Computed values

Formula & Symmetry & Method & Result \\
\hline
Tc$_{2}$MnHgO$_{8}$ & P$\bar{3}$m1, no. 164 & r2SCAN+U+rVV10 & hole mass (in the ab plane) 9.5 m_e; hole mass (along c) 4.9 m_e \\
Li$_{2}$Sr$_{2}$AlP$_{3}$O$_{12}$ & P2$_{1}$/c, no. 14 & r2SCAN meta-GGA & hole mass (at 2° from a) 9.0 m_e; hole mass (at 2° from the normal to the ab plane) 12 m_e \\
MoSrF$_{6}$ & P312, no. 149 & r2SCAN+U & hole mass (along c) 14 m_e \\
tetragonal lithium indate & - & r2SCAN meta-GGA & hole mass (in the ab plane) 0.90 m_e; hole mass (along c) 45 m_e \\